First-principles data

The reaction O-SiH3* + H2O → O-SiH2(OH)* + H2 (co-reactant's ligand exchange; following O-H* + SiH3(NiPr2) → O-SiH3* + HNiPr2; the grafted Si is bonded to one O of the surface) on α-cristobalite SiO2(101) with 4.9 single silanols per nm² (1.63 nm² cell) was studied in transition-state theory on ωB97M-V//r2SCAN+rVV10 with a CCSD(T) cluster correction (remark: r2SCAN+rVV10 missed its lab check on barriers), where its log10 of the rate of crossing the barrier in s⁻¹ (from the gas at 1 Torr, per free site, 100 °C) equals -11.6, its log10 of the rate of crossing the barrier in s⁻¹ (from the gas at 1 Torr, per free site, 200 °C) equals -9.3, its log10 of the rate of crossing the barrier in s⁻¹ (from the gas at 1 Torr, per free site, 300 °C) equals -7.7, its log10 of the rate of crossing the barrier in s⁻¹ (from the gas at 1 Torr, per free site, 400 °C) equals -6.7, its log10 of the rate constant of crossing the barrier in s⁻¹ (from the adsorbed state, 100 °C) equals -8.4 and its log10 of the rate constant of crossing the barrier in s⁻¹ (from the adsorbed state, 200 °C) equals -4.4. The etch step (*Si)3SiF + HCl(g) → (*Si)2SiClF + *SiH (HCl breaking the Si-Si back bond) on H-terminated Si(111) with one H per top-layer Si atom (1.15 nm² cell) was studied in transition-state theory on ωB97M-V//r2SCAN+rVV10 (remark: r2SCAN+rVV10 missed its lab check on barriers), where its log10 of the rate of crossing the barrier in s⁻¹ (from the gas at 1 Torr, per free site, 25 °C) equals -26.9, its log10 of the rate of crossing the barrier in s⁻¹ (from the gas at 1 Torr, per free site, 250 °C) equals -14.1, its log10 of the rate of crossing the barrier in s⁻¹ (from the gas at 1 Torr, per free site, 600 °C) equals -7.1, its log10 of the rate constant of crossing the barrier in s⁻¹ (from the adsorbed state, 25 °C) equals -20.7 and its log10 of the rate constant of crossing the barrier in s⁻¹ (from the adsorbed state, 250 °C) equals -6.7.